Calculated properties

Compound & Space group & Method & Remark & Formation energy from the elements [eV/atom] & measured \\
\hline
AlAsGaSb & R3m, rhombohedral & optB88-vdW & - & -0.30 & - \\
FeInRu$_2$ & R$\bar{3}$m, rhombohedral & HSE06 & - & -0.04 & - \\
AgSb$_3$Sn$_2$ & Cc, monoclinic & optB88-vdW & doubtful: it includes the strain energy of another functional's geometry & 0.08 & - \\
Cd$_2$S$_3$SeZn$_2$ & R3m, rhombohedral & r2SCAN+D4 & - & -0.88 & - \\
Au$_2$HfZr$_3$ & P4mm, tetragonal & vdW-DF3-opt1 & - & -0.45 & - \\
silver aluminium sulfide & P$\bar{4}$m2, tetragonal & HSE06 & - & -0.86 & - \\
Cl$_6$CsSrTl & P312, trigonal & r2SCAN+D4 & - & -1.89 & - \\
AuInSn & F$\bar{4}$3m, cubic & PBEsol & - & -0.21 & - \\
LuHCl & R-3m & rVV10 & - & -1.46 & - \\
Mo2Ru3Al2Rh & Amm2 & LDA & doubtful: it includes the strain energy of another functional's geometry & -0.23 & - \\
Fe3Ga2Al & P4/mmm & AM05 & - & -0.25 & - \\
Ag$_2$CdGeSSeTe$_2$ & Cm, monoclinic & r²SCAN & - & -0.28 & - \\
MgPt$_3$S$_8$ & R$\bar{3}$m, rhombohedral & rVV10 & - & -0.48 & - \\
AuSn$_2$ & Pnnm, orthorhombic & HSE06 & - & -0.09 & AuSn2 (ε, Pbca): formation enthalpy -42.43 kJ/mol (273 K) \\
Hg$_2$MgTe$_4$Zn & R3m, rhombohedral & PBEsol & - & -0.36 & - \\
S$_2$SnTe$_2$Zr & P3m1, trigonal & rVV10 & - & -0.73 & - \\
In$_2$Mg$_6$N & P4/mmm, tetragonal & PBEsol & - & -0.28 & - \\
CN$_4$Ti$_2$ & P$\bar{3}$m1, trigonal & RPA@r2SCAN & - & -0.79 & - \\
Lu4S4TeSe & C2/m & SG4 & - & -1.81 & - \\
MgNa$_2$SiTe$_4$ & I$\bar{4}$2m, tetragonal & LDA+SOC & - & -0.60 & - \\
CrGaNb$_2$O$_8$ & C2/m, monoclinic & PBEsol & - & -2.27 & - \\
AgHg$_2$I$_5$ & P1, triclinic & MACE-MPA-0+D3(BJ) (machine-learned potential) & - & -0.52 & - \\
Au$_2$CdSeSiTe$_3$ & Cm, monoclinic & PBEsol & - & -0.09 & - \\
BaLaO$_4$Ru & I4mm, tetragonal & PBEsol & - & -2.36 & - \\
As$_3$B$_4$Ga$_2$Sb$_3$ & P3m1, trigonal & WC & doubtful: it includes the strain energy of another functional's geometry & 0.15 & - \\
AgAu$_3$La$_2$ & Pmm2, orthorhombic & r²SCAN & - & -0.76 & - \\
AsBi$_7$S$_{12}$ & Pm, monoclinic & PET-OMAD-S+D3(BJ) (machine-learned potential) & - & -0.50 & - \\
Ba$_2$OSnSr & P4/mmm, tetragonal & MS0 & - & -1.54 & - \\
ScCu4Sn & F-43m & HSE06 & - & -0.22 & - \\
GaInPSb & Pmm2, orthorhombic & r2SCAN+D4 & - & -0.24 & - \\
Ga$_4$InSb$_5$ & Imm2, orthorhombic & PET-OMAD-S (machine-learned potential) & - & -0.11 & - \\
Cs2Zn2SnTe4 & C2/m & HSE06 & - & -0.76 & - \\